Compound, Space group, Case, Method, Volume [Å³/atom]
K₂BaSnI₆, R3, at 4 GPa, PBEsol, 36.8